We ran MVS on TaRhAu (space group I4mm) and found that its reflectance at 589 nm is 46.38 %, its refractive index at 589 nm is 4.495, its extinction coefficient at 589 nm is 1.827, its refractive index at 193 nm is 1.491 and its extinction coefficient at 193 nm is 2.220.

We ran r²SCAN on Ni2FeGaN (space group P4/mmm) and found that its elastic constant C13 is 110.9 GPa, its elastic constant C33 is 386.1 GPa, its elastic constant C44 is 67.31 GPa, its largest spin moment on one atom is 2.280 μB, its Poisson's ratio (Hill average) is 0.312 and its longitudinal speed of sound in a polycrystal is 6.256 km/s.

We ran PET-OMat-S (machine-learned potential) on trirutile copper(II) tantalate and found that its volume is 12 Å³ per atom.

We ran r²SCAN on Cd2Ge2Sb3P (space group C2) and found that its formation energy is 0.0 eV per atom.

When C$_{10}$H$_6$Cl$_2$N$_2$S$_2$ (space group P$\bar{1}$) (P = 1 GPa) is calculated with optB88-vdW (remark: doubtful), the hole mass (harmonic mean over directions) is 6.040 m_e.

When ZrFeCo4 (space group F-43m) is calculated with HISS, the theoretical band gap is 0.0 eV.

We ran MACE-MPA-0 (machine-learned potential) on NbAl$_5$ (space group R32) and found that its elastic constant C44 is 77.91 GPa, its Poisson's ratio (Hill average) is 0.271, its longitudinal speed of sound in a polycrystal is 7.529 km/s, its transverse speed of sound in a polycrystal is 4.219 km/s and its elastic Debye temperature is 556.6 K.

We ran r2SCANh on Hg$_5$ZnSTe$_5$ (space group P3m1) (remark: doubtful: the run may have ended in a false, metastable or unconverged electronic or spin state) and found that its theoretical smallest direct gap is 0.217 eV.

We ran r²SCAN on HfNb$_2$Pd$_{15}$Si$_3$ (space group Cmmm) (uniaxially strained by +1.6% along [010]) and found that its longest distance from Si to its first shell of neighbours is 2.461 Å and its mean transverse strain is -0.538 %.

We ran HSE on BaNa$_2$GeSSe$_3$ (space group Cm) ((001)-plane biaxial strain: +1%) and found that its volume is 28 Å³ per atom.

When Ba$_3$NaMg$_4$ (space group P4/mmm) is calculated with r²SCAN, the density is 2.862 g/cm³, the mean distance to the nearest neighbour is 3.619 Å, the lattice constant a is 4.217 Å, the lattice constant c is 17.36 Å and the mean distance from the Na site to its 8 nearest neighbours is 3.423 Å.

When Ga$_5$N$_2$PAs$_2$ (space group R3m) is calculated with PET-MAD-S 1.6 (machine-learned potential), the shear modulus (Hill average) is 51.55 GPa, the Young's modulus (Hill average) is 131.0 GPa, the elastic constant C11 is 158.5 GPa, the elastic constant C12 is 60.57 GPa, the elastic constant C13 is 51.98 GPa and the elastic constant C33 is 213.2 GPa.

When Sr4AuIn3 (space group Pmm2) is calculated with vdW-DF2, the volume is 36 Å³ per atom.

We ran HSE on Mg2FeH6 (space group Fm-3m) and found that its reflectance at 589 nm is 13.24 %, its refractive index at 589 nm is 2.144, its extinction coefficient at 589 nm is 0.000, its refractive index at 193 nm is 3.020 and its extinction coefficient at 193 nm is 0.968.

We ran MACE-MPA-0+D3(BJ) (machine-learned potential) on Sr2Ca2MgCdP4 (space group Cm) (+2% uniaxial strain along [100]) and found that its energy relative to the unstrained cell is 2.080 meV/atom and its uniaxial stress, positive in tension is 1.403 GPa.

We ran LDA on MgMnSi (space group P4/nmm) (+2.4% [001] uniaxial strain, lateral dimensions fixed) and found that its magnetic moment is 0.6 μB per atom.

We ran r²SCAN on WMoS4 (space group Amm2) (remark: doubtful: it includes the strain energy of another functional's geometry) and found that its formation energy is -0.9 eV per atom.

We ran r2SCAN+D3(BJ) on Ge3Si3C4 (space group Imm2) (+2.25% shear strain between [010] and [100]) and found that its reflectance at 589 nm is 18.54 %, its refractive index at 589 nm is 2.446, its extinction coefficient at 589 nm is 0.369, its refractive index at 193 nm is 2.930 and its extinction coefficient at 193 nm is 2.637.

We ran optB88-vdW on Ta$_3$PdAu$_2$ (space group P4/mmm) (at the lattice parameters of Ta$_3$PdPt$_2$) and found that its theoretical band gap is 0.0 eV.

When Hf$_4$Fe$_3$Co (space group Pmmm) is calculated with GGA-PBEsol, the lattice constant a is 3.094 Å, the lattice constant b is 4.382 Å, the lattice constant c is 8.758 Å, the density is 13.15 g/cm³ and the mean distance to the nearest neighbour is 2.676 Å.

When Pd$_7$Al$_3$ (space group C2/m) (under biaxial strain of -2.4% in the (010) plane, other dimensions fixed) is calculated with GGA-PBEsol, the density of states within about 0.2 eV of the Fermi level is 0.297 states/eV per atom, the energy relative to the unstrained cell is 21.65 meV/atom and the mean in-plane stress, positive in tension is -10.89 GPa.

When MgF2 (P42/mnm) is measured, the optical gap is 11.8 eV (single crystal, approximate one-photon absorption edge). We ran DD-r2SCANH on fluorite-type magnesium fluoride and found that its theoretical smallest direct gap is 13.16 eV.

We ran GGA-PBEsol on TiMnIrCu (space group P4$_2$/mmc) and found that its lowest optical phonon at the zone centre (negative if imaginary) is 107.5 cm⁻¹.

When Ge4SSe3 (space group Pm) (+2% uniaxial strain along [010], other dimensions held) is calculated with LDA (remark: doubtful: it relaxed to a cell whose proportions differ from the given one's by over 8%), the hole mass (harmonic mean over directions) is 0.393 m_e, the energy relative to the unstrained cell is 2.734 meV/atom and the uniaxial stress, positive in tension is 1.978 GPa.

When Y$_2$NiZnO$_6$ (space group R$\bar{3}$) is calculated with r²SCAN, the electron effective mass is 2.38 electron masses.

We ran GGA-PBEsol on PbCdSn$_2$Se$_4$ (space group P2/m) and found that its lowest optical phonon at the zone centre (negative if imaginary) is 33.49 cm⁻¹.

We ran r²SCAN on MoTa$_2$Nb$_4$ (space group C2/m) and found that its formation energy is -0.1 eV per atom.

We ran PET-OMAD-S (machine-learned potential) on MgCdScN (space group R3m) and found that its shear modulus (Hill average) is 26.00 GPa, its Young's modulus (Hill average) is 69.21 GPa, its highest zone-centre vibration of the computed cell is 534.1 cm⁻¹, its energy relative to the P2/m order is -154.9 meV/atom, its Poisson's ratio (Hill average) is 0.331 and its longitudinal speed of sound in a polycrystal is 4.629 km/s.

When Ta$_3$WSi$_2$C$_6$ (space group P3m1) is calculated with GGA-PBEsol, the theoretical band gap is 0.0 eV.

We ran DSH on BaZnO$_2$ (barium zincate) (space group P3$_1$21) ((10$\bar{1}$0)-plane biaxial strain: -1.6%) and found that its theoretical band gap is 5.2 eV.

We ran SevenNet-l3i5 (machine-learned potential) on MnNi$_6$ (space group C2/m) and found that its volume is 11 Å³ per atom.

We ran MACE-MPA-0 (machine-learned potential) on LaZnSi (space group P$\bar{6}$m2) and found that its volume is 23 Å³ per atom.